Relaxed structures from a DFT study of Cu on Si's site at the Frank partial of interstitial type in Si (Fd-3m)

They can include metastable forms and reference structures, such as a clean host or a free molecule. Learned potentials proposed many of the starting structures, and made any amorphous part.

The defect in the dipole's cell (CuSi623), relaxed in r2SCAN:
624
Lattice="20.0514 -20.3168 -0.0005 20.2121 20.3168 -0.0013 0 0 15.3992" pbc="T T T"
Si 25.356 -12.394 0.018
Si 18.649 -9.761 0.019
Si 14.118 -9.165 0.007
Si 20.898 -9.01 0.036
Si 14.141 -6.772 0.043
Si 25.566 6.794 0.037
Si 18.8 9.017 0.035
Si 25.581 9.186 0.001
Si 21.048 9.77 0.015
Si 14.331 12.395 0.022
Si 25.373 -10.05 0.051
Si 27.659 -9.525 0.09
Si 27.659 -7.145 0.101
Si 20.93 -6.658 0.071
Si 29.93 -6.586 0.098
Si 23.209 -5.968 0.088
Si 16.376 -5.898 0.065
Si 23.268 -3.591 0.121
Si 16.394 -3.517 0.113
Si 25.552 -2.874 0.148
Si 11.805 -2.813 0.119
Si 18.675 -2.737 0.119
Si 21.051 2.749 0.117
Si 27.86 2.815 0.072
Si 23.33 3.53 0.106
Si 16.459 3.6 0.132
Si 23.335 5.911 0.058
Si 16.499 5.976 0.093
Si 9.776 6.557 0.125
Si 18.779 6.666 0.071
Si 12.044 7.134 0.111
Si 12.038 9.516 0.092
Si 14.323 10.05 0.055
Si 29.925 -4.206 0.162
Si 18.732 -0.365 0.183
Si 25.493 -0.445 0.184
Si 21.013 0.376 0.179
Si 14.171 2.891 0.161
Si 9.759 4.159 0.173
Si 14.183 0.47 0.274
Si 11.92 -0.297 0.424
Si 27.704 0.331 0.44
Si 8.293 -1.338 1.474
Si 6.005 -1.134 1.601
Si 31.172 1.264 1.569
Si 33.605 -1.129 1.749
Si 5.948 1.128 1.662
Si 33.503 1.131 1.684
Si 3.837 1.957 1.746
Si 37.786 1.974 1.748
Si 22.07 18.35 1.739
Si 19.725 -19.148 1.762
Si 17.55 -15.999 1.848
Si 6.383 -4.764 1.843
Si 8.504 -3.634 1.841
Si 35.744 -1.939 1.783
Si 31.139 3.609 1.848
Si 22.123 16.009 1.839
Si 19.92 19.158 1.762
Si 24.114 -16.06 1.875
Si 19.746 -15.204 1.863
Si 26.44 -13.251 1.943
Si 13.066 -13.221 1.876
Si 19.751 -12.872 1.902
Si 15.253 -12.239 1.894
Si 21.987 -12.142 1.92
Si 15.273 -9.878 1.929
Si 10.811 -9.57 1.894
Si 17.503 -9.019 1.947
Si 10.86 -7.191 1.89
Si 33.314 -4.736 1.901
Si 35.607 -4.25 1.877
Si 6.36 4.739 1.9
Si 33.269 4.762 1.85
Si 28.841 7.22 1.887
Si 22.197 9.031 1.942
Si 28.888 9.598 1.891
Si 24.423 9.894 1.922
Si 17.703 12.151 1.92
Si 24.43 12.251 1.887
Si 19.937 12.882 1.897
Si 26.613 13.227 1.867
Si 13.245 13.252 1.946
Si 19.929 15.214 1.858
Si 28.739 -10.443 2.021
Si 22.015 -9.805 1.957
Si 24.292 -9.176 1.977
Si 30.994 -7.505 2.026
Si 24.329 -6.811 2.004
Si 17.528 -6.655 1.985
Si 26.609 -6.182 2.021
Si 12.983 -6.031 1.971
Si 19.793 -5.878 2
Si 26.725 -3.775 2.035
Si 12.975 -3.594 2.034
Si 19.835 -3.513 2.038
Si 22.128 -2.783 2.049
Si 15.238 -2.737 2.045
Si 24.499 2.746 2.034
Si 19.895 3.527 2.037
Si 26.757 3.616 2.017
Si 19.922 5.891 1.999
Si 26.725 6.051 1.965
Si 13.11 6.202 2.04
Si 22.184 6.669 1.979
Si 15.391 6.822 2.015
Si 8.695 7.493 2.035
Si 15.41 9.185 1.982
Si 17.686 9.815 1.957
Si 10.958 10.434 2.021
Si 29.008 -3.066 2.056
Si 22.174 -0.407 2.113
Si 24.459 0.345 2.137
Si 17.587 0.42 2.114
Si 17.606 2.796 2.059
Si 10.793 3.153 2.133
Si 13.075 3.795 2.077
Cu 28.824 -0.705 2.219
Si 15.316 -0.341 2.171
Si 10.878 0.715 2.425
Si 8.824 -0.07 3.337
Si 5.023 -1.923 3.548
Si 30.632 0.066 3.53
Si 7.15 1.596 3.581
Si 34.607 1.929 3.567
Si 20.743 -18.343 3.689
Si 32.39 -1.589 3.682
Si 2.866 -1.157 3.653
Si 36.81 -1.147 3.677
Si 2.831 1.157 3.67
Si 36.768 1.168 3.656
Si 18.901 18.352 3.687
Si 20.824 -16 3.782
Si 23.043 -15.262 3.802
Si 16.45 -15.233 3.775
Si 16.426 -12.908 3.814
Si 23.076 -12.948 3.842
Si 18.64 -12.098 3.829
Si 11.961 -10.222 3.822
Si 9.711 -6.537 3.805
Si 5.178 -4.213 3.758
Si 9.73 -4.147 3.789
Si 32.233 -3.899 3.837
Si 7.442 3.882 3.822
Si 29.984 4.21 3.806
Si 34.49 4.225 3.763
Si 29.995 6.587 3.81
Si 32.127 7.732 3.805
Si 27.742 10.255 3.818
Si 21.049 12.111 3.826
Si 27.786 12.62 3.797
Si 23.261 12.924 3.808
Si 16.611 12.954 3.841
Si 23.221 15.245 3.769
Si 16.633 15.269 3.801
Si 18.85 16.009 3.778
Si 25.357 -12.391 3.868
Si 25.375 -10.047 3.901
Si 18.655 -9.755 3.867
Si 27.66 -9.519 3.941
Si 14.122 -9.161 3.856
Si 20.905 -9.002 3.884
Si 27.659 -7.136 3.946
Si 14.143 -6.769 3.892
Si 20.943 -6.648 3.919
Si 23.227 -5.957 3.931
Si 16.379 -5.896 3.913
Si 23.336 3.53 3.947
Si 23.337 5.912 3.906
Si 16.499 5.976 3.942
Si 18.779 6.666 3.92
Si 25.568 6.795 3.885
Si 18.8 9.018 3.885
Si 25.582 9.187 3.85
Si 12.037 9.518 3.944
Si 21.048 9.77 3.864
Si 14.322 10.05 3.905
Si 14.331 12.395 3.87
Si 29.925 -6.562 3.968
Si 29.916 -4.173 3.956
Si 23.3 -3.576 3.959
Si 16.397 -3.516 3.961
Si 25.61 -2.886 3.958
Si 11.805 -2.813 3.969
Si 18.678 -2.736 3.966
Si 25.766 -0.469 4.007
Si 18.736 -0.365 4.029
Si 21.02 0.376 4.019
Si 21.056 2.749 3.963
Si 14.171 2.891 4.011
Si 27.946 2.891 3.976
Si 16.459 3.6 3.98
Si 9.757 4.16 4.024
Si 9.776 6.558 3.976
Si 12.043 7.136 3.962
Si 14.182 0.47 4.123
Si 28.139 0.409 4.197
Si 11.918 -0.297 4.274
Si 8.291 -1.338 5.324
Si 31.41 1.388 5.387
Si 6.003 -1.134 5.45
Si 33.7 -1.121 5.541
Si 5.945 1.128 5.511
Si 33.684 1.145 5.497
Si 19.723 -19.146 5.609
Si 35.814 -1.951 5.603
Si 3.834 1.957 5.595
Si 37.785 1.977 5.592
Si 22.068 18.352 5.587
Si 19.917 19.159 5.607
Si 24.113 -16.06 5.724
Si 17.549 -15.996 5.695
Si 19.746 -15.204 5.711
Si 13.086 -13.196 5.728
Si 15.268 -12.225 5.745
Si 10.812 -9.569 5.746
Si 10.86 -7.19 5.741
Si 6.383 -4.763 5.692
Si 35.619 -4.254 5.726
Si 8.503 -3.633 5.691
Si 31.196 3.683 5.715
Si 33.313 4.796 5.706
Si 28.841 7.227 5.744
Si 28.888 9.604 5.746
Si 24.43 12.251 5.737
Si 19.937 12.883 5.746
Si 26.613 13.228 5.717
Si 19.929 15.214 5.707
Si 22.123 16.011 5.687
Si 26.44 -13.25 5.793
Si 19.751 -12.871 5.75
Si 21.987 -12.141 5.769
Si 15.281 -9.868 5.778
Si 22.015 -9.805 5.807
Si 24.291 -9.176 5.827
Si 17.509 -9.012 5.796
Si 17.534 -6.649 5.833
Si 12.984 -6.03 5.821
Si 19.799 -5.873 5.846
Si 33.325 -4.741 5.757
Si 6.359 4.74 5.75
Si 19.922 5.891 5.847
Si 26.721 6.067 5.82
Si 22.184 6.668 5.826
Si 22.197 9.031 5.791
Si 15.41 9.186 5.831
Si 17.685 9.816 5.806
Si 24.423 9.894 5.772
Si 17.703 12.152 5.768
Si 13.251 13.249 5.799
Si 28.74 -10.44 5.87
Si 30.998 -7.5 5.877
Si 24.322 -6.811 5.857
Si 26.604 -6.194 5.877
Si 26.655 -3.783 5.904
Si 12.975 -3.594 5.883
Si 19.845 -3.508 5.881
Si 28.931 -3.134 5.943
Si 22.144 -2.78 5.885
Si 15.238 -2.737 5.893
Si 22.226 -0.404 5.915
Si 24.541 0.347 5.922
Si 17.607 2.796 5.905
Si 24.504 2.75 5.871
Si 19.897 3.527 5.882
Si 26.745 3.638 5.879
Si 13.073 3.795 5.926
Si 13.109 6.202 5.89
Si 15.391 6.822 5.864
Si 8.695 7.495 5.885
Si 10.959 10.438 5.874
Si 15.317 -0.342 6.018
Si 17.587 0.419 5.958
Si 10.792 3.153 5.983
Si 28.847 -0.677 6.29
Si 10.874 0.715 6.275
Si 8.819 -0.069 7.187
Si 30.876 0.093 7.241
Si 5.021 -1.922 7.398
Si 7.143 1.596 7.433
Si 34.651 1.941 7.44
Si 20.74 -18.343 7.54
Si 32.539 -1.579 7.481
Si 2.863 -1.157 7.503
Si 36.819 -1.146 7.527
Si 2.829 1.157 7.52
Si 36.8 1.17 7.52
Si 18.908 18.353 7.54
Si 20.823 -16 7.632
Si 16.465 -15.227 7.63
Si 5.178 -4.212 7.607
Si 9.729 -4.146 7.64
Si 34.509 4.234 7.622
Si 27.785 12.623 7.648
Si 23.221 15.247 7.617
Si 18.855 16.009 7.629
Si 23.042 -15.262 7.652
Si 16.432 -12.904 7.666
Si 23.076 -12.947 7.692
Si 25.357 -12.39 7.718
Si 18.644 -12.096 7.68
Si 11.959 -10.227 7.673
Si 18.654 -9.755 7.718
Si 14.122 -9.162 7.706
Si 20.903 -9.005 7.735
Si 14.143 -6.769 7.742
Si 9.71 -6.536 7.655
Si 32.25 -3.872 7.677
Si 7.441 3.881 7.672
Si 29.965 4.183 7.655
Si 29.986 6.571 7.663
Si 25.564 6.801 7.739
Si 32.124 7.726 7.655
Si 18.8 9.018 7.733
Si 25.579 9.192 7.702
Si 21.047 9.771 7.711
Si 27.74 10.259 7.67
Si 21.05 12.112 7.674
Si 14.335 12.392 7.722
Si 23.26 12.926 7.656
Si 16.614 12.953 7.693
Si 16.64 15.268 7.653
Si 25.375 -10.045 7.751
Si 27.662 -9.517 7.791
Si 27.66 -7.133 7.802
Si 20.934 -6.653 7.77
Si 29.924 -6.551 7.813
Si 23.214 -5.965 7.785
Si 16.38 -5.896 7.762
Si 23.266 -3.587 7.818
Si 16.399 -3.516 7.808
Si 25.554 -2.88 7.837
Si 11.805 -2.814 7.818
Si 18.682 -2.736 7.809
Si 21.044 0.375 7.84
Si 21.056 2.749 7.807
Si 27.9 2.841 7.817
Si 23.334 3.525 7.791
Si 16.458 3.6 7.827
Si 23.336 5.91 7.752
Si 16.499 5.975 7.79
Si 9.776 6.558 7.825
Si 18.778 6.666 7.768
Si 12.043 7.135 7.813
Si 12.038 9.518 7.795
Si 14.324 10.048 7.756
Si 29.935 -4.148 7.851
Si 25.551 -0.455 7.942
Si 18.751 -0.365 7.861
Si 14.17 2.889 7.858
Si 9.757 4.16 7.873
Si 14.18 0.469 7.969
Si 11.917 -0.298 8.122
Si 27.8 0.319 8.131
Si 8.286 -1.338 9.175
Si 31.389 1.359 9.218
Si 5.997 -1.134 9.303
Si 33.672 1.152 9.344
Si 33.732 -1.111 9.409
Si 5.939 1.128 9.364
Si 22.07 18.352 9.44
Si 19.734 -19.146 9.468
Si 17.555 -15.996 9.55
Si 6.382 -4.761 9.543
Si 8.502 -3.633 9.541
Si 35.837 -1.949 9.463
Si 3.825 1.956 9.45
Si 37.8 1.978 9.458
Si 22.126 16.01 9.538
Si 19.92 19.159 9.463
Si 24.111 -16.061 9.575
Si 19.75 -15.204 9.564
Si 26.44 -13.251 9.642
Si 13.082 -13.203 9.578
Si 19.753 -12.872 9.602
Si 15.265 -12.23 9.595
Si 21.988 -12.143 9.62
Si 15.277 -9.872 9.629
Si 10.811 -9.57 9.596
Si 17.506 -9.016 9.646
Si 10.861 -7.191 9.59
Si 33.326 -4.735 9.603
Si 35.622 -4.251 9.575
Si 31.187 3.66 9.555
Si 6.358 4.74 9.6
Si 33.305 4.787 9.555
Si 28.837 7.222 9.594
Si 22.195 9.032 9.639
Si 28.887 9.601 9.595
Si 24.419 9.901 9.62
Si 17.706 12.15 9.619
Si 24.427 12.256 9.586
Si 19.939 12.882 9.597
Si 26.612 13.23 9.568
Si 13.253 13.254 9.645
Si 19.933 15.214 9.558
Si 28.74 -10.441 9.72
Si 22.013 -9.807 9.657
Si 24.289 -9.179 9.678
Si 30.998 -7.49 9.727
Si 24.314 -6.815 9.708
Si 17.527 -6.654 9.684
Si 26.594 -6.198 9.73
Si 12.985 -6.031 9.67
Si 19.79 -5.88 9.698
Si 12.976 -3.595 9.732
Si 19.826 -3.516 9.734
Si 22.115 -2.786 9.745
Si 15.24 -2.737 9.74
Si 24.474 2.752 9.731
Si 19.892 3.526 9.728
Si 26.73 3.619 9.728
Si 19.92 5.89 9.694
Si 26.717 6.057 9.667
Si 13.111 6.199 9.738
Si 22.181 6.669 9.672
Si 15.392 6.819 9.714
Si 8.695 7.495 9.735
Si 15.413 9.183 9.68
Si 17.688 9.814 9.656
Si 10.957 10.443 9.72
Si 26.631 -3.789 9.761
Si 28.909 -3.145 9.818
Si 22.138 -0.408 9.796
Si 17.59 0.418 9.795
Si 24.4 0.354 9.833
Si 17.604 2.795 9.752
Si 10.794 3.152 9.832
Si 13.075 3.793 9.775
Si 15.319 -0.342 9.86
Si 28.811 -0.706 10.123
Si 10.879 0.714 10.124
Si 8.823 -0.069 11.035
Si 30.846 0.082 11.073
Si 5.016 -1.922 11.252
Si 32.52 -1.583 11.319
Si 7.148 1.595 11.279
Si 34.633 1.937 11.296
Si 20.731 -18.345 11.406
Si 2.856 -1.157 11.361
Si 36.826 -1.145 11.391
Si 2.822 1.157 11.38
Si 36.787 1.17 11.373
Si 18.912 18.353 11.398
Si 20.822 -16.002 11.486
Si 23.041 -15.263 11.503
Si 16.459 -15.231 11.48
Si 16.428 -12.908 11.517
Si 23.075 -12.949 11.543
Si 18.641 -12.1 11.531
Si 11.958 -10.231 11.522
Si 9.711 -6.537 11.504
Si 5.177 -4.211 11.459
Si 9.731 -4.146 11.489
Si 32.246 -3.877 11.524
Si 7.441 3.881 11.521
Si 29.957 4.168 11.498
Si 34.502 4.231 11.474
Si 29.985 6.561 11.508
Si 32.12 7.72 11.504
Si 25.576 9.194 11.546
Si 27.74 10.258 11.519
Si 21.049 12.111 11.526
Si 27.786 12.622 11.497
Si 23.26 12.925 11.509
Si 16.616 12.952 11.541
Si 23.22 15.247 11.471
Si 16.641 15.267 11.502
Si 18.856 16.009 11.479
Si 25.357 -12.392 11.568
Si 25.373 -10.047 11.601
Si 18.651 -9.758 11.568
Si 27.66 -9.52 11.641
Si 14.119 -9.165 11.556
Si 20.899 -9.009 11.585
Si 14.14 -6.772 11.592
Si 20.928 -6.658 11.62
Si 23.207 -5.97 11.637
Si 16.375 -5.899 11.613
Si 23.312 3.537 11.645
Si 23.327 5.917 11.602
Si 16.5 5.974 11.641
Si 18.78 6.664 11.619
Si 25.556 6.805 11.581
Si 18.801 9.016 11.584
Si 12.04 9.514 11.638
Si 21.048 9.769 11.563
Si 14.325 10.048 11.602
Si 14.337 12.392 11.568
Si 27.656 -7.136 11.654
Si 29.922 -6.554 11.667
Si 29.929 -4.152 11.719
Si 23.251 -3.593 11.67
Si 16.392 -3.519 11.66
Si 25.536 -2.884 11.694
Si 11.807 -2.814 11.667
Si 18.671 -2.739 11.665
Si 18.711 -0.366 11.719
Si 20.978 0.377 11.707
Si 21.037 2.75 11.659
Si 27.885 2.829 11.664
Si 14.173 2.889 11.709
Si 16.461 3.598 11.678
Si 9.758 4.159 11.722
Si 9.777 6.557 11.674
Si 12.044 7.132 11.658
Si 25.513 -0.46 11.788
Si 14.189 0.469 11.819
Si 11.923 -0.297 11.971
Si 27.77 0.3 11.968
Si 8.292 -1.338 13.022
Si 31.348 1.341 13.074
Si 6.004 -1.134 13.15
Si 5.948 1.128 13.212
Si 33.635 1.145 13.194
Si 19.704 -19.147 13.33
Si 35.814 -1.948 13.313
Si 33.702 -1.118 13.263
Si 3.837 1.956 13.297
Si 37.759 1.972 13.327
Si 22.059 18.353 13.299
Si 19.905 19.158 13.328
Si 24.113 -16.06 13.425
Si 17.546 -16 13.403
Si 19.743 -15.207 13.415
Si 13.077 -13.21 13.427
Si 15.26 -12.233 13.445
Si 10.81 -9.572 13.445
Si 10.86 -7.192 13.44
Si 6.383 -4.763 13.392
Si 33.328 -4.741 13.448
Si 35.621 -4.253 13.422
Si 8.504 -3.633 13.39
Si 31.175 3.648 13.402
Si 6.36 4.739 13.45
Si 33.294 4.779 13.405
Si 28.836 7.217 13.44
Si 28.887 9.596 13.442
Si 24.429 12.251 13.437
Si 19.937 12.883 13.448
Si 26.613 13.229 13.417
Si 19.929 15.215 13.41
Si 22.122 16.011 13.391
Si 26.44 -13.251 13.492
Si 19.747 -12.875 13.453
Si 21.983 -12.146 13.47
Si 15.275 -9.875 13.479
Si 22.009 -9.81 13.507
Si 24.285 -9.183 13.528
Si 17.503 -9.019 13.496
Si 17.525 -6.657 13.534
Si 12.983 -6.032 13.521
Si 19.787 -5.882 13.549
Si 19.921 5.89 13.548
Si 26.709 6.064 13.503
Si 22.182 6.669 13.529
Si 22.196 9.031 13.492
Si 15.411 9.185 13.531
Si 17.687 9.815 13.507
Si 24.422 9.894 13.472
Si 17.703 12.151 13.471
Si 13.253 13.248 13.49
Si 28.741 -10.444 13.569
Si 31.002 -7.513 13.568
Si 24.31 -6.82 13.559
Si 26.59 -6.203 13.581
Si 26.624 -3.796 13.611
Si 12.975 -3.595 13.583
Si 19.824 -3.518 13.587
Si 22.111 -2.787 13.601
Si 15.238 -2.737 13.594
Si 22.109 -0.409 13.634
Si 17.604 2.795 13.608
Si 24.462 2.755 13.572
Si 19.893 3.526 13.587
Si 26.712 3.637 13.563
Si 13.076 3.794 13.625
Si 13.111 6.201 13.588
Si 15.392 6.82 13.564
Si 8.695 7.492 13.584
Si 10.961 10.428 13.563
Si 28.898 -3.149 13.682
Si 15.316 -0.342 13.72
Si 17.585 0.419 13.663
Si 24.355 0.357 13.666
Si 10.794 3.152 13.682
Si 28.737 -0.706 13.988
Si 10.881 0.714 13.973
Si 8.825 -0.07 14.885
Si 30.78 0.047 14.92
Si 5.025 -1.923 15.098
Si 7.151 1.595 15.13
Si 20.745 -18.344 15.244
Si 32.476 -1.596 15.17
Si 2.869 -1.157 15.206
Si 2.833 1.157 15.222
Si 36.723 1.166 15.242
Si 34.546 1.913 15.182
Si 20.823 -16.001 15.334
Si 16.446 -15.239 15.331
Si 5.178 -4.213 15.308
Si 9.73 -4.147 15.339
Si 36.777 -1.149 15.258
Si 29.936 4.157 15.338
Si 34.486 4.217 15.327
Si 27.786 12.62 15.346
Si 23.221 15.245 15.319
Si 18.849 16.01 15.331
Si 18.877 18.355 15.257
Si 23.042 -15.263 15.352
Si 16.421 -12.914 15.367
Si 23.075 -12.949 15.392
Si 18.635 -12.103 15.381
Si 11.957 -10.232 15.371
Si 9.71 -6.537 15.354
Si 32.233 -3.897 15.362
Si 7.443 3.882 15.371
Si 29.986 6.552 15.354
Si 32.116 7.719 15.351
Si 27.741 10.256 15.367
Si 21.05 12.111 15.376
Si 23.261 12.924 15.358
Si 16.61 12.955 15.393
Si 16.633 15.271 15.356
